DFT results

Task: estimate the DFT-PBEsol result for a substitutional Ag impurity at the Pd site in MnPdO4 (P2_1/c, monoclinic) (1-in-6 replacement) (remark: doubtful: it relaxed to a cell whose proportions differ from the given one's by over 8%).
Answer: net spin moment of the cell 0.981 μB and largest spin moment on one atom 2.286 μB

Task: estimate the DFT (LDA) result for a substitutional Pd impurity at the Sb site (site 2 of 2) in trigonal GST-147 (1-in-16 replacement) (remark: doubtful: the moment doesn't fit the electron count, so bands are partly filled on this k-mesh).
Answer: net spin moment of the cell 0.509 μB and largest spin moment on one atom 0.129 μB

Q: What does DFT-PBEsol give for Zn substituting for Ge in Co6SiGe2 (P-62m) (1 in 6) (remark: doubtful)?
A: The net spin moment of the cell is 15.86 μB.

Task: estimate the DFT-r2SCAN result for a substitutional Sb impurity at the Se site in AgGaSSe (I2_12_12_1, orthorhombic) (10% Sb-doped).
Answer: net spin moment of the cell 1 μB and largest spin moment on one atom 0.247 μB

Q: What does DFT-PBEsol give for Mg substituting for In in InGaZnO4 (Cmcm) (1 in 4) (remark: doubtful)?
A: The net spin moment of the cell is 0.202 μB and the largest spin moment on one atom is 0.076 μB.

Q: What does optB88-vdW give for Bi substituting for Si (site 1 of 3) in HP2-SiS2 (P21/c) (1 in 12) (remark: doubtful)?
A: The net spin moment of the cell is 0.334 μB and the largest spin moment on one atom is 0.072 μB.

Q: What does DFT-r2SCAN give for a substitutional Co impurity at the Al site in silver aluminum telluride (I-42d, tetragonal) (1-in-8 replacement)?
A: The net spin moment of the cell is 2 μB and the largest spin moment on one atom is 2.176 μB.

Task: estimate the PBE0 result for neutral interstitial As in In7GaAs5Sb3 (R3m, rhombohedral) (48-atom simulation cell) (remark: doubtful).
Answer: net spin moment of the cell 0.500 μB and largest spin moment on one atom 0.176 μB

Q: What does WC give for a neutral Li vacancy in Li2FeAlO4 (Pmn21) (32-atom cell)?
A: The net spin moment of the cell is 19 μB and the largest spin moment on one atom is 3.756 μB.

Q: What does DFT-PBEsol give for a substitutional In impurity at the Sn site in SnH2F2 (P2_1, monoclinic) (1-in-6 replacement)?
A: The net spin moment of the cell is 1 μB.

Q: What does WC give for a neutral P antisite on the Cd site in Li4CdP2 (R-3m, rhombohedral) (28-atom simulation cell)?
A: The net spin moment of the cell is 0.997 μB and the largest spin moment on one atom is 0.111 μB.

Task: estimate the r2SCAN+rVV10 result for a substitutional Ga impurity at the Zn site in Cd3ZnS3Te (P3m1, trigonal) (1-in-4 replacement) (remark: doubtful: the moment doesn't fit the electron count, so bands are partly filled on this k-mesh).
Answer: net spin moment of the cell 0.778 μB and largest spin moment on one atom 0.204 μB

Task: estimate the r2SCAN+rVV10 result for a substitutional Ir impurity at the W site in cubic tungsten(VI) oxide (1-in-8 replacement) (remark: doubtful: the moment doesn't fit the electron count, so bands are partly filled on this k-mesh).
Answer: net spin moment of the cell 2.333 μB and largest spin moment on one atom 0.874 μB

Task: estimate the DFT-PBEsol result for a substitutional I impurity at the Se site in a sheet of vanadium diselenide (1-in-24 replacement) (remark: doubtful: the moment doesn't fit the electron count, so bands are partly filled on this k-mesh).
Answer: net spin moment of the cell 10.75 μB and largest spin moment on one atom 0.835 μB

Q: What does r2SCAN+rVV10 give for Cl substituting for O (3-fold site) in InMn2GaO6 (R3) (1 in 24)?
A: The net spin moment of the cell is 33 μB and the largest spin moment on one atom is 4.188 μB.

Q: What does DFT-PBEsol give for a neutral Ni vacancy in Li3SbNi2O6 (C2/m) (36-atom cell)?
A: The net spin moment of the cell is 8 μB and the largest spin moment on one atom is 1.510 μB.